Q: What does HSE give for the orthorhombic TaLaO4(110) surface (slab thickness = 7.6 Å)?
A: The computed direct band gap is 5.371 eV.

Task: estimate the GGA-PBEsol result for the (110) face of Zr2NbIn intermetallic [P4/mmm] (slab thickness = 9.9 Å).
Answer: E_surf 1.76 J/m^2